1. PtPb (space group P63/mmc): RPBE (remark: not checked against measurements) squared Drude plasma energy (along a) 44.2 eV², squared Drude plasma energy (along c) 26.8 eV²
2. epsilon-Au$_3$In, a < b setting: RPBE (remark: not checked against measurements) squared Drude plasma energy (along a) 76.5 eV², squared Drude plasma energy (along b) 61.9 eV², squared Drude plasma energy (along c) 51.6 eV²
3. L12 Cu$_3$Au: r2SCAN+SOC (remark: not checked against measurements) squared Drude plasma energy 51.6 eV²
4. tetragonal CaCu$_2$Si$_2$ (space group I4/mmm, No. 139): RPBE (remark: not checked against measurements) squared Drude plasma energy (along a) 27.7 eV², squared Drude plasma energy (along c) 40.8 eV²